Q: What does DFT (r2SCAN) give for Co2PdO4 (P-3m1, trigonal) (remark: the magnetic order is undecided)?
A: The net spin moment is 0.0 μB/atom.

Task: estimate the r²SCAN+rVV10 result for Li3ThSnAs3 (R-3m).
Answer: net spin moment 0.0 μB/atom

Q: What does DFT (r2SCAN) give for CsK2Cu3P2 (R-3m, rhombohedral)?
A: The net spin moment is 0.0 μB/atom.

Q: What does DFT (r2SCAN) give for L21 Ru2TaAl?
A: The net spin moment is 0.0 μB/atom.

Q: What does hybrid DFT (HSE06) give for rh-In2O3?
A: The net spin moment is 0.0 μB/atom.

Task: estimate the DFT (r2SCAN) result for PbCu2O4 (I41/a, tetragonal).
Answer: net spin moment 0.0 μB/atom

Task: estimate the DFT (r2SCAN) result for NbNi5 (F-43m) (remark: the magnetic order is undecided).
Answer: net spin moment 0.1 μB/atom

Task: estimate the hybrid DFT (HSE06) result for ordered Zn2Ga0.5Al2.5S6 (P3m1, trigonal).
Answer: net spin moment 0.0 μB/atom

Task: estimate the r²SCAN+U result for Li2GaRhTi2O8 (P212121, orthorhombic).
Answer: net spin moment 0.0 μB/atom

Task: estimate the DFT (r2SCAN) result for ScZr11N16 (C2/m, monoclinic).
Answer: net spin moment 0.0 μB/atom

Task: estimate the hybrid DFT (HSE06) result for CsNd2CuSe3S (Cmcm) (remark: 4f moments left out).
Answer: net spin moment 0.0 μB/atom

Q: What does r²SCAN+rVV10 give for Cu2SiSe3 (Cmc21, orthorhombic)?
A: The net spin moment is 0.0 μB/atom.

Q: What does r²SCAN+rVV10 give for LiN4 (I41/amd, tetragonal)?
A: The net spin moment is 0.0 μB/atom.

Task: estimate the DFT (r2SCAN) result for PdPtGa2 (Fm-3m, cubic).
Answer: net spin moment 0.0 μB/atom

Task: estimate the DFT (r2SCAN) result for Ta5W17GeAs (I4mm, tetragonal).
Answer: net spin moment 0.0 μB/atom

Q: What does hybrid DFT (HSE06) give for Ac2FeAlO6 (R-3, rhombohedral)?
A: The net spin moment is 0.0 μB/atom.